Calculated properties

crystal; space group; case; functional; remark; E_form [eV]
Cu9Al2Ge; P4/mmm; neutral O interstitial, 48-atom cell, from the pure elements; OFR2; doubtful: it includes the strain energy of another functional's geometry; -0.9
GaMg₆O₈; Fm3̄m, no. 225; neutral native Mg interstitial, pure-element reservoirs, 30-atom supercell; DFT-r2SCAN; -; -8.7
ZnMg₂O₃; Ama2, no. 40; neutral native Mg interstitial, pure-element reservoirs, 24-atom supercell; DFT-PBEsol; -; -1.0
Cs2PtSSe; Imm2; neutral S-on-Se antisite, 35-atom cell, from the pure elements; DFT-PBEsol; -; -0.2
Al₈NiY₂; P4/mmm, no. 123; neutral Al on the Y site, pure-element reservoirs, 33-atom supercell; DFT-r2SCAN; -; 2.8
Li2PbGeS3Se; Cm; neutral Ge-on-Pb antisite, 32-atom cell, from the pure elements; MACE-MPA-0 (machine-learned potential); -; 1.1
Zn₃Cd₂MgSe₆; Cm, no. 8; neutral missing Zn atom (site 3 of 3), pure-element reservoirs, 36-atom supercell; r2SCAN+rVV10; doubtful: it includes the strain energy of another functional's geometry; 3.9
InSbCl₆; P312, no. 149; neutral O interstitial defect, pure-element reservoirs, 24-atom supercell; SevenNet-l3i5+D3(BJ) (machine-learned potential); -; 0.6
AgScTe₂; R3m, no. 160; neutral missing Te atom (6-fold site), pure-element reservoirs, 28-atom supercell; DFT-PBEsol; -; 1.8
MgBaGe; P2₁3, no. 198; neutral native Mg interstitial, pure-element reservoirs, 24-atom supercell; DFT-r2SCAN; -; 2.4
Ga₂SrSe₂Te₂; Cccm, no. 66; neutral Sr on the Te site, pure-element reservoirs, 28-atom supercell; DFT-PBEsol; -; 0.6
In₃Ag₈Sr₃; C2/m, no. 12; neutral missing Sr atom (17-fold site), pure-element reservoirs, 28-atom supercell; r2SCAN+D3(BJ)-ATM; doubtful: it includes the strain energy of another functional's geometry; 3.0
Ti₇CN₆; C2/m, no. 12; neutral missing Ti atom (site 1 of 4), pure-element reservoirs, 42-atom supercell; MACE-MPA-0 (machine-learned potential); -; 4.4
Sc₆Sb₂As₃Te; C2/m, no. 12; neutral missing Sc atom (next to 3 As and 3 Sb), pure-element reservoirs, 36-atom supercell; DFT-r2SCAN; -; 3.9
HfRb₂ClBr₅; I4mm, no. 107; neutral missing Rb atom, pure-element reservoirs, 36-atom supercell; DFT-HSE06; doubtful: it includes the strain energy of another functional's geometry; 5.4
AlLuY₂O₆; R3̄, no. 148; neutral missing Y atom, pure-element reservoirs, 30-atom supercell; DFT-PBEsol; doubtful; 12.0